Calculated properties

compound	system	functional	remark	result
gaseous TeH(NEt2)	name: (diethylamido)hydridotellurium	binary-encounter-Bethe (BEB) theory on G0W0 levels//ωB97X-D3(BJ)	this method missed its lab check	total electron ionization (EI) cross-section maximum 20.3 Å²
gaseous iPrCpH	name: 1-isopropylcyclopentadiene	binary-encounter-Bethe (BEB) theory on G0W0 levels//ωB97X-D3(BJ)	this method missed its lab check	total electron ionization (EI) cross-section maximum 21.2 Å²
gaseous CHF2Br	name: bromodifluoromethane	binary-encounter-Bethe (BEB) theory on Hartree-Fock orbitals with an ωB97M-V threshold	this method missed its lab check	total electron ionization (EI) cross-section maximum 7.41 Å²
gaseous NiCp(allyl)	name: (allyl)(cyclopentadienyl)nickel	binary-encounter-Bethe (BEB) theory on G0W0 levels//ωB97X-D3(BJ)	not checked against measurements	total electron ionization (EI) cross-section maximum 24.4 Å²; electron energy at the ionization cross section maximum 80 eV